Within r2SCAN+rVV10, the etch step (*Si)2(*SiF)Si• + HBr(g) → (*Si)2(*SiF)SiBr + H(g) (the dangling bond taking Br from HBr) on Si(100)-(2×1) slab fully F-capped at the dimers, one F per dimer atom (lateral cell area of 1.18 nm²) (remark: this method missed its lab check on barriers; semilocal DFT tends to lower or remove radicals' barriers) is found to have an activation barrier (from the adsorbed state) of 0.63 eV, a transition-state energy (relative to the separated reactants) of 0.33 eV, a reverse barrier (from the adsorbed products) of 0.04 eV and an overall barrier (largest rise from any state to a later one, desorption included) of 0.63 eV. K on Ta's site in amorphous Ru50Ta50 (mean over sites) was studied in PBEsol on r2SCAN geometries (remark: not checked against measurements; a learned potential made the glass; only 2 sites gave a value), where its substitution energy (against bulk K and bulk Ta) equals 5.17 eV. Within rev-vdW-DF2, the band of the bend of OH bonded to two Hf (the 4th highest in wavenumber of 4 such; one mode per cell) at the reacting site before the step (O)2HfCl2* + H2O → (O)2HfCl(OH)* + HCl (earlier: HfCl4 binds at O-H and loses Cl as HCl, then the grafted group loses Cl as HCl to another O-H) on hydroxylated m-HfO₂(1̄11) (2.3 terminal OH and 2.3 μ-OH per nm²) (lateral cell size 1.3 nm²) (remark: such values missed their lab check in r2SCAN+rVV10) is found to have a harmonic wavenumber of 743 cm-1. Within r2SCAN, the point defect Sb_Si in quartz (silicon dioxide) [P3₂21] (charge -1, atom: O with 1 Si at 1.59 Å and 1 Sb at 1.98 Å, 2.0 Å from the defect) is found to have a Bader charge of O (ground state) of -1.47 e and a change in the Bader charge of O (from the perfect crystal) of 0.15 e. Within rev-vdW-DF2 on r2SCAN+rVV10 geometries, one He atom in hydrogenated amorphous silicon-carbon alloy (a-SiC:H) with 42 at.% H (model composition Si₄₀C₄₄H₆₀) (remark: not checked against measurements; the glass is a bond-switching model) is found to have a solution energy at the lowest site (from the free gas, negative if bound, median over 5 cells) of -0.02 eV. the reaction MoO2Cl2* + Si* → MoO2Cl* + SiCl* on Mo(110) precovered with 16.9 Si per nm² (1.12 nm² cell) was studied in rev-vdW-DF2, where its Mo-Cl distance in the transition state (breaking bond) equals 3.08 Å, its Cl-Si distance in the transition state (forming bond) equals 2.21 Å, its magnitude of the transition state's imaginary frequency (rigid slab) equals 104 cm-1, its net Bader charge on the adsorbate in the transition state equals -0.96 e and its zero-point correction to the forward barrier equals 0.00 eV. Within DD-RSH-CAM, the point defect B_Ca in cubic calcium fluoride (remark: a lower state may be missing; an unsure finite-size correction; the host's gap may be too wide; this method missed its lab check) is found to have a transition level above valence band (-3/-5) of 12.77 eV and a transition level below conduction band (-3/-5) of 0.57 eV. Within PBEsol + Landauer transport, the hcp Ru (112̄2)[11̄00] symmetrical tilt grain boundary containing Ta (Ru-site substitution, solute areal density 4.23 nm⁻²) (remark: the same calculation in r2SCAN missed its lab check on pure metals' clean boundaries; may not be converged) is found to have a specific resistance added to the clean boundary's of 0.164 fΩ m², a specific resistance of 0.558 fΩ m², a mean electron reflection probability of 48.2 % and a Landauer conductance per area of 0.8650 ×10¹⁵ S/m². Within ωB97M-V//ωB97X-D3(BJ), the gas-phase ion-pair formation e⁻ + SiCpH2 → SiCpH⁺ + H⁻ + e⁻ (remark: not checked against measurements) is found to have a thermochemical threshold energy at 0 K of 8.69 eV. the gas-phase reaction SiCl(CH3)3 + cyclo[OSiH2OSiH2OSiH2OSiH2] → Si(CH3)3(OSiH2OSiH2OSiH2OSiH2Cl) (second reactant: a molecular model of a siloxane ring of four Si; surface modeled: silica) was studied in PW6B95-D3(BJ)//ωB97X-D3(BJ) (remark: not checked against measurements), where its activation enthalpy at 298 K (from separated reactants, singlet path) equals 123.3 kJ/mol. Within r2SCAN, a Ga atom (bonded to 4 O at 1.83 to 1.88 Å) in a-In–Ga–Zn–O with cation ratio In:Ga:Zn = 5:1:6 (pristine structure from quench run 2) (remark: such values missed their lab check; a learned potential made the glass) is found to have a quadrupole coupling C_Q of ⁷¹Ga of 19.3 MHz and a field-gradient asymmetry η of 0.59. Within CCSD(T)//ωB97X-D3(BJ), O⁻ formation from gaseous VO₂F by electron-induced ion-pair dissociation, leaving VOF⁺ (remark: not checked against measurements; some of this molecule's thresholds have a large triples correction) is found to have a thermochemical threshold energy at 0 K of 13.17 eV. dissociative electron attachment to gas-phase TiOCl₂ yielding O⁻ and TiCl₂ was studied in B2GP-PLYP-D3(BJ)//ωB97X-D3(BJ) (remark: not checked against measurements), where its thermochemical threshold energy at 0 K equals 5.46 eV. Within r2SCAN, the point defect Ir_Al in aluminum nitride (ground-state structure at each charge state q) (remark: not checked against measurements) is found to have a relaxation volume (charge +2, Fermi level at the valence band top) of 5.0 Å³, a relaxation volume (charge +2, Fermi level at the conduction band bottom) of 18.5 Å³, a slope of the formation energy with tensile biaxial strain in the (001) plane (charge +2, Fermi level at the valence band top) of 41 meV/% and a slope of the formation energy with tensile strain under uniaxial stress along [100] (charge +2, Fermi level at the valence band top) of 15 meV/%. V_O–N complex near the a-Al₂O₃/a-InGaZn₄O₇ interface (a-Al₂O₃ side of interface 1, d = 1.9 Å) was studied in HSE06 (remark: one site in one model; a lower structure may be missing; not checked against measurements), where its binding energy (positive if bound) relative to a free N atom (Fermi level at the CBM of amorphous InGaZn4O7) equals 2.97 eV. Within PBE0-D3(BJ)//ωB97X-D3(BJ), the gas-phase dissociative ionization e⁻ + C6F14 → CF3CF2CF2CF2CF2CF2 + F⁺ + 2 e⁻ (parent molecule: perfluorohexane) is found to have a thermochemical threshold energy at 0 K of 22.53 eV. the asymmetric 41° grain boundary (1 -1 3)/(-2 -3 4) in MnP-type RhSi was studied in r2SCAN, where its excess volume per area equals 0.23 Å, its shortest Si-Si distance equals 2.48 Å, its shortest Si-Rh distance equals 2.28 Å and its shortest Rh-Rh distance equals 2.68 Å. Within r2SCAN+rVV10, one Ne atom in amorphous SiN:H containing 20 at.% hydrogen (modeled as Si₄₄N₆₂H₂₆) (lowest-energy interstitial site of one cell, centre 2.27 Å from the nearest pristine host atom, shortest contact with the host Ne···H 2.31 Å, static configuration) (remark: the glass is a bond-switching model) is found to have a harmonic wavenumber of the guest with the glass held still (highest mode) of 150 cm-1, a harmonic wavenumber of the guest with the glass held still (2nd highest mode) of 90 cm-1 and a harmonic wavenumber of the guest with the glass held still (3rd highest mode) of 60 cm-1. Within r2SCAN, an O atom (neighbours Ga at 1.90 Å (which has 5 O), In at 2.20 Å (5 O), In at 2.23 Å (6 O), In at 2.34 Å (5 O); 3.64 Å from the defect) at an O vacancy holding one H (charge -1; as H on metal; the missing O was bonded to 1 In and 2 Ga; nearest metals Ga at 1.9 Å, Ga at 2.0 Å, In at 2.2 Å, In at 3.1 Å and Ga at 3.2 Å) in a-InGaO (In:Ga = 1:1) (remark: such values missed their lab check; a learned potential made the glass; it may ionize in a larger cell; metals trap two of the electrons, and in HSE06 such forms are almost never as stable as charge +1; the sign means little, as η is near 1) is found to have a quadrupole coupling C_Q of ¹⁷O of 1.55 MHz and a field-gradient asymmetry η of 0.96. Within r2SCAN on r2SCAN+rVV10 geometries, a surface Si atom (bonded to 4 N; 2.9 Å below the surface's top heavy atom; one of 6 alike) of β-Si3N4(10-10) with 4.5 NH2 and 4.5 NH per nm² is found to have a Bader charge of Si (ground state) of 3.08 e and a Bader charge of Si (with the core hole, counting its charge) of 3.07 e. a 4-layer stack of H-MoTe2 in AbA BcB AbA BaB stacking (registry given bottom first, anions in caps) was studied in rev-vdW-DF2 (remark: not checked against measurements), where its spacing between the facing atomic planes of layers 1 and 2 (from the bottom) equals 3.442 Å, its spacing between the facing atomic planes of layers 2 and 3 (from the bottom) equals 3.447 Å and its spacing between the facing atomic planes of layers 3 and 4 (from the bottom) equals 3.404 Å. Within optB88-vdW//r2SCAN+rVV10, the reaction [C6H5O]* + MoO2Cl2 → Cl* + [C6H5O]MoO2Cl at a full inhibitor layer of phenol (bound by phenol + OH* → C6H5O* + H2O; 3.6 per nm²), less one molecule per cell, on a-Al₂O₃ slab with 7.2 surface OH per nm² (lateral cell area: 1.11 nm²) (remark: not checked against measurements; one patch of a glass that a learned potential made; the slab has a lower form) is found to have a reaction energy (from the separated reactants to the adsorbed products) of -0.74 eV and a reaction energy (from the separated reactants to the separated products) of 0.62 eV. Within PBEsol on r2SCAN geometries, solute Si atoms in cubic tantalum monocarbide [Fm3̄m] (chemical potentials bounded by the elemental phases or spontaneous vacancy formation, competing compounds not considered) (remark: the same calculation in r2SCAN missed its lab check) is found to have an equilibrium activation energy of diffusion by C vacancies, from its most stable site (Ta-rich) of 4.16 eV and an equilibrium activation energy of diffusion by C vacancies, from its most stable site (C-rich) of 5.45 eV. Within vdW-DF2, ruthenocene (RuCp2) on the adsorbate-free Cu(111) surface (intact molecule, surface coverage 1.14 nm^-2) (remark: the same calculation in r2SCAN+rVV10 missed its lab check) is found to have an adsorption energy (negative if bound) of -0.45 eV. the gas-phase reaction WOCl2 → WOCl + Cl was studied in rev-vdW-DF2//PBE0-D3(BJ) (remark: a ground state's spin is unsure), where its reaction enthalpy at 298 K equals 459.6 kJ/mol. Within r2SCAN, an O atom (bonded to 3 In and 1 Zn; 3.30 Å from the defect) at an O vacancy (charge 0; the missing O was bonded to 2 In and 1 Zn; nearest metals Zn at 1.7 Å, In at 1.7 Å, In at 2.1 Å, In at 3.2 Å and In at 3.4 Å) in a-InZnO (In:Zn = 1:1) (remark: such values missed their lab check; a learned potential made the glass) is found to have a quadrupole coupling C_Q of ¹⁷O of 1.60 MHz and a field-gradient asymmetry η of 0.46. Within r2SCAN, F/AuAl₂(110) (fluorite structure, 1 adatom/cell) (surface unit cell of area 153 Å²) (remark: not checked against measurements; the bare face reconstructs in this cell) is found to have a fraction of reflected electrons that keep their in-plane wavevector of 0.81 and a fraction of electrons reflected into another band of 0.22. Within B2GP-PLYP-D3(BJ)//ωB97X-D3(BJ), gaseous SnH3(NiPr2) (name: (diisopropylamido)trihydridotin) (remark: not checked against measurements) is found to have a vertical ionization energy of 7.56 eV and an adiabatic ionization energy of 7.10 eV. silicon-doped ZrO₂, antipolar orthorhombic phase (Pbca), dopant concentration 6.25% of cation sites (εxx = εyy = +3% referred to the polar phase's (001) plane, this phase's own lowest-energy orientation, one SQS realization, Zr₃₀Si₂O₆₄) was studied in HSE06 on r2SCAN+rVV10 geometries (remark: not checked against measurements), where its calculated band gap (counting any defect levels) equals 5.1 eV. A Zn atom (bonded to 4 O at 1.88 to 2.14 Å) in amorphous In-Ga-Zn oxide (In:Ga:Zn = 1:1:2) (defect-free, quenched sample 2) was studied in r2SCAN (remark: such values missed their lab check; a learned potential made the glass; the sign means little, as η is near 1), where its quadrupole coupling C_Q of ⁶⁷Zn equals 25.0 MHz and its field-gradient asymmetry η equals 0.97. The point defect C_O in triclinic HZO [P1̄] (at the 2i position of the ordered alloy, a site surrounded by 1 Hf, 2 Zr and 1 O atoms at 2.20 Å on average) was studied in HSE06, where its emission width at 300 K (electron capture at charge +4) equals 0.78 eV. The reaction SiH3Cl(g) → SiH2Cl* + H* (dissociative adsorption) at neighbouring atoms of two dimers in one row (bare Ge and bare Ge) on clean (001) surface of germanium with 2×1 periodicity (2.56 nm² slab cell) was studied in HSE06-D3(BJ)//r2SCAN+rVV10 (remark: r2SCAN+rVV10 missed its lab check on barriers), where its activation barrier (from the adsorbed state) equals 0.61 eV, its transition-state energy (relative to the separated reactants) equals 0.07 eV, its reverse barrier equals 1.51 eV and its overall barrier (largest rise from any state to a later one) equals 0.61 eV.